Computed values

DFT-r2SCAN run on Li2Cu4AlSi (P4/mmm, No. 123) finished: ΔE_f = -0.21 eV/atom
DFT-r2SCAN run on Eu4IrPt3 (Pmm2, No. 25) finished: ΔE_f = -0.85 eV/atom
DFT-r2SCAN run on RbKCu2F6 (P4/nbm, No. 125) finished: ΔE_f = -2.38 eV/atom
r2SCAN+rVV10 run on CmBO3 (Pnma) finished: ΔE_f = -3.23 eV/atom
DFT-r2SCAN run on TiVN2 (R-3m, No. 166), no spin finished: ΔE_f = -1.56 eV/atom
r2SCAN+rVV10 run on TlMn2CrO6 (Cm) finished: ΔE_f = -1.99 eV/atom
DFT-r2SCAN run on Ba2HgH6 (Fm-3m, No. 225) finished: ΔE_f = -0.27 eV/atom
DFT-r2SCAN run on hexagonal BaTiS3 (P6_3/mmc, No. 194) finished: ΔE_f = -1.94 eV/atom
r2SCANh run on Li2ZnBe2Se4 (P-4m2, No. 115) finished: ΔE_f = -1.01 eV/atom
DFT-PBEsol run on TiSnS3 (Pnma, No. 62) finished: ΔE_f = -1.00 eV/atom
DFT-r2SCAN run on LuSbO4 (P-1, No. 2) finished: ΔE_f = -2.60 eV/atom
DFT-r2SCAN run on Gd2Sb (I4/mmm, No. 139) finished: ΔE_f = -1.00 eV/atom
DFT-r2SCAN run on AgZn2BS4 (I-4, No. 82) finished: ΔE_f = -0.60 eV/atom
r2SCAN+D4 run on (PBrCl2)(PCl3)2(PBr5) (P1, No. 1) finished: ΔE_f = -0.63 eV/atom
DFT-r2SCAN run on TiNiBe (Pnma, No. 62), no spin finished: ΔE_f = -0.36 eV/atom
DFT-r2SCAN run on CaCuO(PO4) (C2/c) finished: ΔE_f = -2.18 eV/atom
DFT-r2SCAN run on CsNaGa2H8 (R-3, No. 148) finished: ΔE_f = -0.22 eV/atom
PBE+U run on VReCl6 (Pnnm, No. 58) finished: ΔE_f = -1.17 eV/atom
DFT-r2SCAN run on HfCdAs2 (P-4m2) finished: ΔE_f = -0.44 eV/atom
r2SCAN+U+rVV10 run on Rb2CrVCl6 (I4/m, No. 87) finished: ΔE_f = -1.81 eV/atom
DFT-PBE run on EuBi2O4Cl (P4/mmm, No. 123) finished: ΔE_f = -1.82 eV/atom
DFT-r2SCAN run on YNb2Si2 (P4/mbm, No. 127) finished: ΔE_f = -0.59 eV/atom
DFT-PBE run on BaP2O6 (P-31m, No. 162) finished: ΔE_f = -2.26 eV/atom
DFT-HSE06 run on KNiAuF6 (I-4m2) finished: ΔE_f = -1.89 eV/atom
DFT-r2SCAN run on RbLaHf2O6 (R32, No. 155) finished: ΔE_f = -3.47 eV/atom
r2SCANh run on ScBS3 (P2_1, No. 4) finished: ΔE_f = -1.26 eV/atom
DFT-r2SCAN run on MgBeH4 (Ama2, No. 40) finished: ΔE_f = -0.14 eV/atom
DFT-r2SCAN run on Cs2CoMn2S4 (C222, No. 21) finished: ΔE_f = -1.16 eV/atom
r2SCAN+rVV10 run on CuNi4O5 (C2/m, No. 12) finished: ΔE_f = -1.12 eV/atom
r2SCAN+rVV10 run on KMn2Se3 (C2/m, No. 12) finished: ΔE_f = -0.96 eV/atom
r2SCAN+rVV10 run on LiAg2TaTe4 (I222, No. 23) finished: ΔE_f = -0.36 eV/atom
DFT-r2SCAN run on Ti2NiC2 (I4/mmm, No. 139) finished: ΔE_f = -0.71 eV/atom